Simulation summary

1. ZrWMo2N4 (P-3m1): PET-OMat-S (machine-learned potential) bulk modulus K 305 GPa